DFT results

Q: What does DFT-PBEsol give for K$_{2}$Li$_{2}$HfTe$_{4}$ in C222?
A: The hole mass (harmonic mean over directions) is 0.590 m_e, the shear modulus (Hill average) is 6.26 GPa, the Young's modulus (Hill average) is 16.39 GPa, the Poisson's ratio (Hill average) is 0.310 and the longitudinal speed of sound in a polycrystal is 2.280 km/s.

Task: estimate the r2SCAN+D3(BJ)-ATM result for CuHg2AlTe4 in I-4.
Answer: hole mass (harmonic mean over directions) 0.133 m_e

Task: estimate the DFT-r2SCAN result for Zn$_{2}$AsN$_{3}$ in Cmc2$_{1}$.
Answer: hole mass (harmonic mean over directions) 0.930 m_e

Q: What does DFT-PBEsol give for ScAlPAs in R3m?
A: The hole mass (harmonic mean over directions) is 0.383 m_e, the shear modulus (Hill average) is 8.85 GPa, the Young's modulus (Hill average) is 25.45 GPa, the elastic constant C11 is 98.09 GPa and the elastic constant C12 is 51.26 GPa.

Q: What does DFT-r2SCAN give for AgBi$_{3}$O$_{6}$ in P2/m (remark: doubtful)?
A: The hole mass (harmonic mean over directions) is 2.787 m_e.

Task: estimate the DFT-PBEsol result for Cs4Ag2TaNbSe8 in F222.
Answer: hole mass (harmonic mean over directions) 1.337 m_e, shear modulus (Hill average) 7.40 GPa, Young's modulus (Hill average) 19.17 GPa, highest zone-centre vibration of the computed cell 314.0 cm⁻¹, energy of mixing from Cs2AgNbSe4 and Cs2AgTaSe4 in the Fddd structure 0.025 meV/atom and Poisson's ratio (Hill average) 0.296

Q: What does DFT-r2SCAN give for Ca$_{3}$S$_{2}$Se in P$\bar{3}$m1?
A: The hole mass (harmonic mean over directions) is 0.536 m_e.

Task: estimate the DFT-PBEsol result for Fr$_{2}$AsOClF$_{4}$ in I4mm (remark: doubtful).
Answer: hole mass (harmonic mean over directions) 4.336 m_e

Task: estimate the BEEF-vdW result for MgCdHf$_{2}$O$_{6}$ in Amm2.
Answer: hole mass (harmonic mean over directions) 0.902 m_e and highest zone-centre vibration of the computed cell 674.4 cm⁻¹

Q: What does DFT-r2SCAN give for In$_{6}$P$_{5}$N in C222?
A: The hole mass (harmonic mean over directions) is 0.120 m_e.

Q: What does DFT-r2SCAN give for AgHBrI in Pm (remark: doubtful)?
A: The hole mass (harmonic mean over directions) is 0.534 m_e.

Q: What does DFT (LDA) give for Na8Se3O in Pm-3m (remark: doubtful)?
A: The hole mass (harmonic mean over directions) is 1.213 m_e.